Computed values

- B19 VPt: DFT (PBEsol) (remark: without LO-TO splitting) top optical phonon 265 cm⁻¹